Calculated properties

formula, symmetry, system, lab value, method, remark, result
Ni3GeTe2, -, "ultrathin sheet, bilayer, 180° twist, Te on top of Te", -, LDA, -, vacuum work function 4.49 eV
tetragonal ZrRu2Si2, "I4/mmm, No. 139", -, -, r²SCAN, -, mean atomic volume 15.5 A^3/atom
tetragonal KNaNb2O6, "P4mm, No. 99", superlattice period 2 + 2, "Na0.5K0.5NbO3 (alloy, Amm2): density = 4.46 g/cm³ (ceramic, hot pressed, 98.9% dense)", HSE, -, density 4.527 g/cm3; average nearest-neighbor distance 2.055 angstrom; a 3.931 angstrom; lattice parameter c 16.32 angstrom; K–neighbour distance averaged over the 12 closest atoms 2.838 angstrom; Na–neighbour distance averaged over the 12 closest atoms 2.808 angstrom
CrMoB, P4/mbm, 1 + 1 superlattice, -, r²SCAN, -, mean atomic volume 10.7 A^3/atom
MoWB4, R3m, 1 + 1 superlattice, -, GGA-PBEsol, -, DOS near EF (about ±0.4 eV) 0.285 states/eV per atom
antifluorite Mg2C, -, -, -, r²SCAN, -, "polycrystalline longitudinal sound velocity 9.263 km/s; speed of sound (shear waves, polycrystal) 5.922 km/s; ΘD (elastic) 817.4 K"
orthorhombic Ag2SiTeSe2, "Cmc21, No. 36", -, -, r²SCAN, -, ΔEf -0.24 eV per atom
BaCa2Zn2In2, R-3m, -, -, HSE, -, theoretical VBM–CBM gap 0.00 eV
orthorhombic Zr2Ir3Ni3, "Pmmm, No. 47", -, -, optPBE-vdW, -, DOS near EF (about ±0.4 eV) 0.819 states/eV per atom
NiAgIn4, P4/nbm, 1 + 1 superlattice, -, vdW-DF3-opt1, -, theoretical VBM–CBM gap 0.00 eV
Ir3PtNi2, P3m1, -, -, PET-OMat-S (machine-learned potential), -, ΔEf 0.09 eV per atom
tetragonal RhAl2Cu2, "P4/m, No. 83", superlattice period 1 + 1, -, MS2, doubtful: it includes the strain energy of another functional's geometry, ΔEf -0.45 eV per atom
Sc3Cu2, P-3m1, -, -, r²SCAN+SOC, -, mean atomic volume 19.5 A^3/atom
LN-type ZnTiO3, -, -, ZnTiO3 (R-3): formation enthalpy = -309.1 kcal/mol (298 K), WC, doubtful: it includes the strain energy of another functional's geometry, ΔEf -2.56 eV per atom
rhombohedral PtWSe4, "R-3m, No. 166", superlattice period 1 + 1, -, vdW-DF-cx, -, DOS near EF (about ±0.4 eV) 0.328 states/eV per atom
tetragonal Hf4GaSn, "P4/mcc, No. 124", superlattice period 1 + 1, -, r²SCAN, -, mean atomic volume 20.8 A^3/atom